Calculated properties

With DD-PBE0 on HSE06 geometries, we obtain for a N atom occupying an O lattice site neighboring a C atom occupying an O lattice site in ferroelectric orthorhombic hafnium(IV) oxide (charge 0, spin 1/2, on the O site with 4 Hf at a mean 2.18 Å and the O site with 4 Hf at a mean 2.18 Å, about C1 symmetry, nucleus: O with 3 Hf at 2.01 to 2.26 Å, 2.59 Å from the atom with the most spin) (remark: the electron may be partly the host's own) an isotropic ¹⁷O hyperfine coupling a of -10.2 MHz, an axial ¹⁷O hyperfine coupling b (A∥ = a + 2b) of -4.23 MHz, a quadrupole coupling eQVzz/h of ¹⁷O of 1.80 MHz and a net spin on the atom (in its Voronoi cell) of 0.031 electrons.

With r2SCAN on HSE06 geometries, we obtain for interstitial Ir in α-quartz SiO2 (space group P3221) (charge 0, spin 1/2, about C1 symmetry, nucleus: O with 2 Si at 1.61 Å, 3.35 Å from the atom with the most spin) (remark: in a test radical the isotropic part was over 25% off the all-electron value) an isotropic ¹⁷O hyperfine coupling a of -3.15 MHz and an axial ¹⁷O hyperfine coupling b (A∥ = a + 2b) of -0.52 MHz.

With DD-PBE0 on HSE06 geometries, we obtain for Fe on Ga's site next to Mg on Ga's site in beta-Ga2O3 (space group C2/m) (charge -1, spin 5/2, on the Ga site with 6 O at a mean 2.00 Å and the Ga site with 6 O at a mean 2.00 Å, about C1 symmetry, nucleus: O with 3 Ga at 1.85 to 2.09 Å and 1 Fe at 2.07 Å, 2.07 Å from the atom with the most spin) an isotropic ¹⁷O hyperfine coupling a of -9.87 MHz, an axial ¹⁷O hyperfine coupling b (A∥ = a + 2b) of -2.89 MHz, a quadrupole coupling eQVzz/h of ¹⁷O of -2.82 MHz and a net spin on the atom (in its Voronoi cell) of 0.081 electrons.

Calculations on a Sc atom occupying a Zr lattice site neighboring a Nb atom occupying a Zr lattice site in monoclinic zirconium(IV) oxide (space group P2_1/c) (charge +1, spin 1/2, about C1 symmetry, nucleus: O with 2 Zr at 2.18 to 2.26 Å and 1 Sc at 2.20 Å, with the most spin) with hybrid DFT (HSE06) (remark: a lower, rearranged state exists) yield an isotropic ¹⁷O hyperfine coupling a of -44.1 MHz, an axial ¹⁷O hyperfine coupling b (A∥ = a + 2b) of -123 MHz, a quadrupole coupling eQVzz/h of ¹⁷O of -14.6 MHz, a field-gradient asymmetry η of 0.10, a net spin on the atom (in its Voronoi cell) of 0.834 electrons and a net s spin on the atom (in its PAW sphere) of 0.012 electrons.

With PBEsol on HSE06 geometries, we obtain for a Sr atom occupying a Hf lattice site neighboring a N atom occupying an O lattice site in HfZrO4 (hafnium zirconate) (space group Pc) (polar orthorhombic phase, Hf and Zr in alternate (001) planes, charge +2, spin 1/2, on the O site with 2 Hf and 1 Zr at a mean 2.11 Å, about C1 symmetry, nucleus: O with 1 N at 1.32 Å, 1 Hf at 2.17 Å, 1 Zr at 2.44 Å and 1 Sr at 2.49 Å, 1.32 Å from the atom with the most spin) an isotropic ¹⁷O hyperfine coupling a of -7.13 MHz, an axial ¹⁷O hyperfine coupling b (A∥ = a + 2b) of -30.7 MHz, a quadrupole coupling eQVzz/h of ¹⁷O of -11.1 MHz and a net spin on the atom (in its Voronoi cell) of 0.180 electrons.

Calculations on an Y atom occupying an Al lattice site neighboring a Ga atom occupying an Al lattice site in sapphire (aluminum(III) oxide) (charge -1, spin 1/2, about C1 symmetry, nucleus: O with 2 Al at 1.70 to 1.78 Å and 1 Y at 2.03 Å, 2.39 Å from the atom with the most spin) with hybrid DFT (HSE06) (remark: this charge is never the stable one) yield an isotropic ¹⁷O hyperfine coupling a of -76.8 MHz, an axial ¹⁷O hyperfine coupling b (A∥ = a + 2b) of -13.2 MHz, a quadrupole coupling eQVzz/h of ¹⁷O of -2.59 MHz, a field-gradient asymmetry η of 0.58, a net spin on the atom (in its Voronoi cell) of 0.096 electrons and a net s spin on the atom (in its PAW sphere) of 0.008 electrons.

With hybrid DFT (HSE06), we obtain for a Na atom occupying a Mg lattice site neighboring a N atom occupying an O lattice site in MgO (magnesium monoxide) (charge +3, spin 1/2, about C1 symmetry, nucleus: O with 5 Mg at 2.02 to 2.14 Å and 1 Na at 2.27 Å, 2.47 Å from the atom with the most spin) an isotropic ¹⁷O hyperfine coupling a of -13.6 MHz, an axial ¹⁷O hyperfine coupling b (A∥ = a + 2b) of -11.6 MHz, a quadrupole coupling eQVzz/h of ¹⁷O of 1.22 MHz, a field-gradient asymmetry η of 0.52, a net spin on the atom (in its Voronoi cell) of 0.067 electrons and a net s spin on the atom (in its PAW sphere) of 0.002 electrons.